{"compound": "OSc6Sn2", "space_group": "No. 164", "method": "GGA-PBEsol", "elastic constant C33 [GPa]": 161.2, "elastic constant C44 [GPa]": 54.80, "Poisson's ratio (Hill average)": 0.248, "longitudinal speed of sound in a polycrystal [km/s]": 5.623, "transverse speed of sound in a polycrystal [km/s]": 3.256, "elastic Debye temperature [K]": 401.8}
{"compound": "AsF5Fr2O", "space_group": "No. 107", "method": "GGA-PBEsol", "elastic constant C33 [GPa]": 24.17, "elastic constant C44 [GPa]": 5.86, "Poisson's ratio (Hill average)": 0.348, "longitudinal speed of sound in a polycrystal [km/s]": 2.113, "transverse speed of sound in a polycrystal [km/s]": 1.020, "elastic Debye temperature [K]": 122.8}
{"compound": "BPd3", "space_group": "No. 182", "method": "GGA-PBEsol", "elastic constant C33 [GPa]": 250.3, "elastic constant C44 [GPa]": 61.51, "Poisson's ratio (Hill average)": 0.381, "longitudinal speed of sound in a polycrystal [km/s]": 5.070, "transverse speed of sound in a polycrystal [km/s]": 2.221, "elastic Debye temperature [K]": 317.7}
{"compound": "Nb4Si3Ta", "space_group": "No. 140", "method": "GGA-PBEsol", "elastic constant C33 [GPa]": 357.8, "elastic constant C44 [GPa]": 92.23, "Poisson's ratio (Hill average)": 0.264, "longitudinal speed of sound in a polycrystal [km/s]": 6.574, "transverse speed of sound in a polycrystal [km/s]": 3.723, "elastic Debye temperature [K]": 492.2}
{"compound": "C2V3", "space_group": "No. 127", "method": "HSE06 hybrid DFT", "elastic constant C33 [GPa]": 569.1, "elastic constant C44 [GPa]": 192.6, "highest zone-centre vibration of the computed cell [cm⁻¹]": 633.0, "Poisson's ratio (Hill average)": 0.253, "longitudinal speed of sound in a polycrystal [km/s]": 9.436, "transverse speed of sound in a polycrystal [km/s]": 5.424}
{"compound": "Bi2SnZr6", "space_group": "No. 189", "method": "GGA-PBEsol", "elastic constant C33 [GPa]": 149.9, "elastic constant C44 [GPa]": 50.80, "Poisson's ratio (Hill average)": 0.327, "longitudinal speed of sound in a polycrystal [km/s]": 4.419, "transverse speed of sound in a polycrystal [km/s]": 2.242, "elastic Debye temperature [K]": 263.1}
{"compound": "Ti2TaNbC4", "space_group": "P4mm", "method": "GGA-PBEsol", "elastic constant C33 [GPa]": 650.8, "elastic constant C44 [GPa]": 185.8, "Poisson's ratio (Hill average)": 0.208, "longitudinal speed of sound in a polycrystal [km/s]": 8.433, "transverse speed of sound in a polycrystal [km/s]": 5.119, "elastic Debye temperature [K]": 769.2}
{"compound": "AgCd2Sc3", "space_group": "No. 123", "method": "r2SCAN meta-GGA", "elastic constant C33 [GPa]": 98.41, "elastic constant C44 [GPa]": 58.56, "Poisson's ratio (Hill average)": 0.289, "longitudinal speed of sound in a polycrystal [km/s]": 4.590, "transverse speed of sound in a polycrystal [km/s]": 2.498, "elastic Debye temperature [K]": 299.8}
{"compound": "MoGeSi", "space_group": "P4/mmm", "method": "GGA-PBEsol", "elastic constant C33 [GPa]": 436.0, "elastic constant C44 [GPa]": 180.7, "Poisson's ratio (Hill average)": 0.170, "longitudinal speed of sound in a polycrystal [km/s]": 7.403, "transverse speed of sound in a polycrystal [km/s]": 4.668, "elastic Debye temperature [K]": 633.5}
{"compound": "Nb2FePtSn2", "space_group": "I-42d", "method": "r2SCAN meta-GGA", "elastic constant C33 [GPa]": 279.3, "elastic constant C44 [GPa]": 71.38, "Poisson's ratio (Hill average)": 0.314, "longitudinal speed of sound in a polycrystal [km/s]": 5.205, "transverse speed of sound in a polycrystal [km/s]": 2.708, "elastic Debye temperature [K]": 338.7}
{"compound": "Al3Hf2Rh", "space_group": "No. 166", "method": "GGA-PBEsol", "elastic constant C33 [GPa]": 285.6, "elastic constant C44 [GPa]": 92.77, "Poisson's ratio (Hill average)": 0.249}
{"compound": "N2SSbTi4", "space_group": "No. 187", "method": "GGA-PBEsol", "elastic constant C33 [GPa]": 287.4, "elastic constant C44 [GPa]": 119.0, "Poisson's ratio (Hill average)": 0.285, "longitudinal speed of sound in a polycrystal [km/s]": 6.992, "transverse speed of sound in a polycrystal [km/s]": 3.832, "elastic Debye temperature [K]": 541.8}